Computed values

a-In-Ga-O (cation ratio In:Ga = 3:1), O atom (bonded to 3 In and 1 Ga; 2.95 Å from the defect) at an O vacancy (charge 0; the missing O was bonded to 4 In; nearest metals In at 1.7 Å, In at 2.3 Å, In at 2.6 Å, In at 2.7 Å and Ga at 2.9 Å) by r²SCAN (remark: such values missed their lab check; a learned potential made the glass; it may ionize in a larger cell) → ¹⁷O quadrupolar coupling constant C_Q -3.19 MHz, EFG tensor asymmetry 0.86
gold (Au) [Fm3̄m, No. 225], B–vacancy complex, B next to 5 Au, including the vacancy's formation, B taken from α-rhombohedral B by r2SCAN+rVV10 on rescaled r2SCAN geometries (remark: not checked against measurements) → solution energy E_sol excluding zero-point energy 2.30 eV
regular O atom (as a self-trapping site) near the interface of amorphous Al2O3 on amorphous InGa3Zn2O8, 3.8 Å into the amorphous Al2O3 from interface 2, at a site bonded to 2 Al by HSE06 (remark: one site in one model; the glass itself may hold the carrier; this method missed its lab check; includes rebonding) → vertical charge transition level above the VBM of amorphous InGa₃Zn₂O₈ (charge +1 → 0) 2.76 eV, E_relax after vertical transition (+1 → 0) 1.81 eV, total mass-weighted displacement, +1/0 4.8 amu^½ Å
amorphous In-Zn oxide (In:Zn = 1:1), O atom (bonded to 1 In and 2 Zn; 3.49 Å from the defect) at interstitial H (charge -1; as H on metal; nearest metals Zn at 1.7 Å, In at 1.9 Å, Zn at 2.9 Å, Zn at 3.3 Å and Zn at 3.4 Å) by LAK on r2SCAN geometries (remark: such values missed their lab check; a learned potential made the glass; usually not the lowest form at this charge; includes a lasting rearrangement of the glass) → ¹⁷O quadrupolar coupling constant C_Q 4.74 MHz
an uncharged 180° domain wall in an SnS-type monolayer of PbSnSe2 (Sn and Se above, Pb and Se below), started on a row with a lower metal, two walls per 6 cells by r2SCAN+rVV10 (remark: not checked against measurements; the wall may be at a saddle, and functionals differ widely) → DW energy E_DW (negative if the striped state is preferred) 13.80 meV/Å, peak polar displacement between the walls normalised to that of the uniformly polarised layer 0.71
4H-SiC [P63mc], Mg on Si's site next to interstitial O, 4H polytype, charge -1, spin 1/2, on the quasi-cubic site of Si, about Cs symmetry, nucleus: Mg with 1 O at 1.94 Å and 4 C at 2.05 to 2.34 Å, part of the defect, 2.34 Å from the atom with the most spin by r2SCAN on HSE06 geometries (remark: the isotropic part lacks core polarization) → ²⁵Mg isotropic hyperfine coupling constant 2.41 MHz, ²⁵Mg axial hyperfine parameter b (A∥ = a + 2b) -0.33 MHz
aluminum nitride (AlN), magnesium–carbon defect pair (Mg_Al–C_N), charge 0, spin 1, about Cs symmetry, nucleus: N with 4 Al at 1.87 to 1.92 Å, 3.11 Å from the atom with the most spin, mean of 2 alike by HSE06 (remark: the ground state is unsure) → ¹⁴N isotropic hyperfine coupling constant 2.02 MHz, axial part b of the ¹⁴N hyperfine interaction (A∥ = a_iso + 2b) 1.82 MHz, ¹⁴N nuclear quadrupole coupling constant 0.44 MHz, asymmetry parameter of the electric-field-gradient (EFG) tensor 0.75, net unpaired spin inside the atomic Voronoi polyhedron 0.061 electrons, local s-channel spin population (PAW-sphere projection) 0.002 electrons
In/Pd(100) (single adatom) by PBEsol → adatom–Pd bond length (shortest) at the most stable site 2.64 Å, vertical distance above the outermost atom of the clean surface, at the minimum-energy site 1.77 Å, Bader charge at the most stable site 0.56 e, adatom local spin magnetic moment, magnitude, by Hirshfeld analysis at the energetically most favourable site 0.00 Bohr magnetons
Mn diffusion along the Σ13 (431)[-111] symmetric tilt grain boundary in fcc Cu by RPBE (remark: the same calculation in r2SCAN missed its lab check) → energy change on segregation from the lowest-energy site in bulk Cu (negative if energetically favourable) -0.27 eV
β-Si3N4(0001) with 6.0 OH and 6.0 NH per nm², ordered monolayer of the silanetriol C11H24O3Si (O-H* + R-Si(OH)3 → O-Si(OH)2R* + H2O, R = undec-10-enyl), 2 molecules per nm², 1 per cell by BEEF-vdW on rev-vdW-DF2 geometries (remark: this kind of calculation missed its lab check; such changes were mostly too negative; the silanes aren't cross-linked) → coating-induced work function change Δφ from the vacuum level shift under flat-band conditions -0.34 eV
gaseous NbF4(OiPr)⁺, doublet, cation of: tetrafluoro(isopropoxo)niobium by ωB97X-D3(BJ) (remark: the ion is at best metastable) → zero point energy (ZPE) 2.878 eV
a-In-Zn-O (cation ratio In:Zn = 1:2), Zn atom (neighbours O at 1.94, 2.02 and 2.03 Å; H at 1.64 Å; nearest metal Zn at 2.62 Å; 1.64 Å from the defect) at an O vacancy with one H 3.9 Å away (charge -1; as H on metal; the missing O was bonded to 1 In and 3 Zn; the metals nearest to the vacant site are In at 1.7 Å, Zn at 1.8 Å, In at 2.4 Å, In at 2.5 Å and Zn at 3.2 Å) by r2SCAN ΔSCF (remark: not checked against measurements; a learned potential made the glass; it may ionize in a larger cell; metals trap two of the electrons, and in HSE06 such forms are almost never as stable as charge +1; includes a lasting rearrangement of the glass; without the cell's charged background, about 0.2 eV higher per unit of positive charge) → core-electron binding energy shift ΔCEBE of Zn 2p from the Zn mean in the defect-free film 0.39 eV
wurtzite GaN alloyed with Ca and Ge at 12.5% and 12.5% of the cation sites, respectively, stress-free, one quasi-random Ga36Ca6Ge6N48 cell, lowest unconstrained path found for polarization reversal in 48 formula units by LDA (remark: not checked against measurements) → ferroelectric switching barrier 82.1 meV per formula unit
*Ni(CH₃)Cl + *H → *NiCl + *CH₄ on Ni(111) by harmonic transition-state theory on RPBE//rev-vdW-DF2 (remark: the saddle is only one stage's, and another may be higher; DFT didn't follow the whole path) → lg(k_f/s⁻¹) at 200 °C, site-normalised, unit coverages 9.4, lg(k_f/s⁻¹) at 300 °C, site-normalised, unit coverages 10.2, lg(k_f/s⁻¹) at 400 °C, site-normalised, unit coverages 10.7, log10 of the reverse rate constant in s⁻¹ at 300 °C, per site at unit coverages 6.7
a single Cr adatom at an A step (with a square microfacet) of Ag(111) by transition-state theory on r2SCAN+rVV10 (remark: this method missed its lab check on barriers; only a scale, as the barrier is under 3 kT) → on-terrace surface-diffusion hopping rate per path at 25 °C 2.1e+11 s⁻¹, on-terrace surface-diffusion hopping rate per path at 100 °C 3.1e+11 s⁻¹, on-terrace surface-diffusion hopping rate per path at 250 °C 4.9e+11 s⁻¹, on-terrace surface-diffusion hopping rate per path at 400 °C 6.4e+11 s⁻¹
ZrSSe(Se-Zr-S)/SnSe₂ on sliding AbC AbC → AbC BcA, ZrSSe on top and its atoms listed from the bottom, sites lettered from the bottom, anions in capitals, strained to a common lattice by LDA (remark: not checked against measurements; the LDA lacks long-range dispersion) → interlayer binding energy in AbC AbC stacking 14.01 meV Å⁻²
surface reaction MoF₆_ads → MoF₅_ads + F_ads on Mo(110) with 3.6 × 10¹⁴ cm⁻² of preadsorbed CH₃, 1.12 nm² cell by harmonic transition-state theory on rev-vdW-DF2 (remark: this method missed its lab check on clean surfaces' barriers; it may split as it lands; the saddle is mainly another motion than the bond's breaking; may be too fast, as any rise to the separated fragments isn't counted; further bonds break past the saddle) → log10 of the forward rate constant in s⁻¹ at 200 °C 6.5, log10 of the forward rate constant in s⁻¹ at 300 °C 7.6, log10 of the forward rate constant in s⁻¹ at 400 °C 8.4
TiN [Fm-3m], Os migration by the vacancy mechanism, on Ti's site, paired with a vacancy of Ti by optB86b-vdW on r2SCAN geometries (remark: not checked against measurements) → solute–vacancy binding energy (positive = attractive) 0.32 eV
clean NiAl(110), ordered monolayer of the thiol C12H10S (R-SH → RS* + ½ H2, R = biphenyl-4-yl), 4.33 molecules per nm², 2 per cell by r2SCAN+rVV10 on rev-vdW-DF2 geometries (remark: this kind of calculation missed its lab check; such changes were mostly too negative) → work function shift relative to the uncoated surface -1.58 eV
gallium nitride (GaN), iron–fluorine defect pair (Fe_Ga–F_N), charge +2, spin 5/2, about Cs symmetry, nucleus: Fe with 3 N at 1.91 to 1.92 Å and 1 F at 2.10 Å, part of the defect and with the most spin by r2SCAN on HSE06 geometries (remark: transition-metal guests' couplings missed their lab check; the orbital term is left out, and may be large) → isotropic component of the ⁵⁷Fe A tensor -2.78 MHz, anisotropic ⁵⁷Fe hyperfine coupling constant b (A∥ = a + 2b) -0.27 MHz
clean Co(0001) surface, Cl atom (bonded to 3 Co of the surface; one of 2 alike) of reacted AlMeCl2 (split into CH3Al (on Co) and 2 × Cl (on Co)), coverage 1.19 per nm² by RPBE ΔSCF on r2SCAN+rVV10 geometries (remark: its lab check passed, but had no case like this; other products may be lower) → E_B(Cl 2p3/2) (E_F = 0, calibrated to one experimental line) 198.76 eV
the reaction AlH(CH3)2* → AlH(CH3)* + CH3* on Al-terminated RuAl(100) precovered with 2.5 acac per nm², 1.61 nm² cell, acac: acetylacetonate by optB88-vdW//rev-vdW-DF2 (remark: the same calculation in rev-vdW-DF2 missed its lab check on clean surfaces' barriers; the layer rearranges into a higher form than its reference, and a lower one may exist) → E_TS − E_IS, with the adsorbed reactant as initial state 1.11 eV, activation energy of the reverse reaction from the separately adsorbed products 2.01 eV, transition-state level on the energy profile, with the gas-phase reactant as zero -0.49 eV
intermediate of the gas-phase ligand exchange Pt(CH3)2(cod) + GeH4 → PtH(CH3)(cod) + GeH3CH3, singlet, whose only reacting bonds are the old Pt-C and the new Pt-H; cod: 1,5-cyclooctadiene by PBE0-D3(BJ)//ωB97X-D3(BJ) (remark: not checked against measurements) → ΔH_298 with respect to the isolated reactants 13.1 kJ mol⁻¹
lead-doped Si₃Ge (P-4m2) containing 3.8×10²⁰ cm⁻³ of substitutional Pb_Ge (3.12% of that sublattice), ordered alloy, periodic array of neutral dopants, at the undoped r2SCAN lattice, no spin-orbit coupling by TASK on r2SCAN geometries (remark: the same calculation in HSE06 missed its lab check) → calculated doping-induced change in the separation of the host-like conduction and valence band edges -0.065 eV